Benchmark for azurite Cu3(CO3)2(OH)2

Density: calculated: DFT-r2SCAN 3.76 g/cm³; r²SCAN+U 3.77 g/cm³ | expt.: 3.787 g/cm³ (azurite, 298 K, X-ray cell volume); 3.8 g/cm³ (azurite)